Simulation summary

When the (211) surface of Ti3Cu4Sn4 (I-42m) is calculated with DFT (r2SCAN) (remark: may be polar), the surface energy per unit area is 1.45 J/m2.

When the lithium magnesium tantalum oxide Li3MgTaO5 (P-1) is calculated with DFT (r2SCAN), the incompressibility is 109 GPa.

We ran DFT (r2SCAN) on NaMoO3F (P21/m) and found that its modulus of rigidity is 26 GPa and its Young modulus is 67 GPa.

When Pd11Sb2As2 (Fd-3m) is calculated with DFT (r2SCAN), the modulus of rigidity is 44 GPa and the Young modulus is 120 GPa.

We ran hybrid DFT (HSE06) on Zn4NiS5 (I-4) and found that its theoretical direct band gap is 2.45 eV, its ρ_calc is 4.04 g/cm³ and its E_compound − E_competing phases is 34 meV/atom.

When the (10-11) Ti2Ge2F15 surface (P3) is calculated with r2SCAN+U+rVV10 (remark: perhaps lowered by a distortion), the surface energy per unit area is 0.20 J/m2.

We ran DFT (r2SCAN) on the (001) surface plane of vanadium boride VB2 (C2/m) and found that its vacuum work function is 6.52 eV. Measurements on VB2 (P6/mmm) find a work function of 4.03 eV (298 K).

We ran DFT (r2SCAN) on θ-TaN (P-6m2) and found that its modulus of rigidity is 258 GPa and its Young modulus is 625 GPa. In experiments on TaN (hexagonal), the Young's modulus is 590 GPa.